Task: estimate the rVV10 result for Br substituting for S (2-fold site) in SbAsS3 [Pnma] (1 in 24).
Answer: calculated largest E_g near the Fermi energy 0.980 eV and calculated energy gap between occupied and unoccupied states 0.000 eV
Experimentally, SbAsS3 (amorphous) has an optical gap of 1.87 eV (film, 298 K, indirect allowed Tauc fit, after 532 nm laser illumination, optical transmission).